B3LYP-D4/C-PCM run on TS-2 of aqueous HF₂⁻ attack, with NH₄⁺, cleaving the Ge–Si bond in Ge(SiH₃)₂(OH)-SiH₃, a SiGe cluster model, 3 further explicit waters, etchant at 1 mol/L, its parts already together, direct path with no adduct; at this point: 2 H transfers finished: Ge-Si distance (bond to the leaving group) = 3.972 Å, magnitude of the imaginary frequency = 1038 cm-1
B3LYP-D4/C-PCM run on the second transition state in the aqueous cleavage of the Ge-Si bond of Ge(SiH3)(OH)2-SiH3 (a cluster model of SiGe) by OH⁻, no further explicit waters, etchant at 1 mol/L, associative path; at this point: Ge-Si breaks finished: Ge-Si distance (bond to the leaving group) = 3.669 Å, magnitude of the imaginary frequency = 45 cm-1
B3LYP-D4/C-PCM run on second transition state for Ge–Si bond breaking in SiGe wet etching by aqueous F⁻ (cluster model GeH₂(SiH₃)-SiH₃), 1 further explicit water, etchant at 1 mol/L, direct path with no adduct; at this point: H transfer finished: Ge-Si distance (bond to the leaving group) = 4.292 Å, magnitude of the imaginary frequency = 1148 cm-1
B3LYP-D4/C-PCM run on TS2 for the aqueous H₂SO₅ oxidation of the Ge-Si bond in the GeH₂(OH)-SiH₃ cluster model of SiGe, 3 further explicit waters, etchant at 1 mol/L, its parts already together, multistep oxidation; at this point: Ge-O forms, Ge-Si breaks, O-O breaks and H transfer finished: Ge-Si distance (bond to the leaving group) = 2.522 Å, magnitude of the imaginary frequency = 243 cm-1, Ge-O distance (forming bond) = 2.575 Å, angle between the forming bond and the bond to the leaving group = 42 degrees
B3LYP-D4/C-PCM run on third intermediate in the aqueous oxidation of the Ge-Si bond of Ge(SiH3)F2-SiH3 (a cluster model of SiGe) by HO2⁻, 3 further explicit waters, etchant at 1 mol/L, multistep oxidation; at this point: with the bond broken and nothing in its place finished: Ge-Si distance (bond to the leaving group) = 5.029 Å
B3LYP-D4/C-PCM run on Ge(OH)₃-SiH₃ + OH⁻ + N(CH₃)₄⁺ in water, first intermediate of Ge-Si bond cleavage (cluster model of SiGe), 3 further explicit waters, etchant at 1 mol/L, its parts already together, associative path; at this point: adduct finished: Ge-Si distance (bond to the leaving group) = 2.407 Å